DFT results

r²SCAN+rVV10 run on Sn-doped tetragonal HfO₂ (P42/nmc) with 6.25% of the cation sites substituted, Hf₃₀Sn₂O₆₄ SQS supercell, one configuration, matched to the polar phase's (001) plane at 0% biaxial strain, own lowest-energy orientation (remark: the tetragonal cell is distorted, and is tetragonal only on average) finished: average effective coordination number of Sn = 5.9, mean bond length at Sn sites = 2.051 angstrom, average effective coordination number of Hf = 6.4, mean bond length at Hf sites = 2.124 angstrom, average effective coordination number of O = 3.2, mean bond length at O sites = 2.119 angstrom